DFT results

Li2Cr3O7 (P21/m, No. 11) / PBE+U / volume per atom: 10.7 A^3/atom